1. Cd2Hg2S2TeSe (Pm), 2 + 2 superlattice: PET-MAD-S 1.6 (machine-learned potential) heat of formation -0.5 eV/atom
2. NbMoN2 (P-3m1): DFT-PBEsol heat of formation -1.1 eV/atom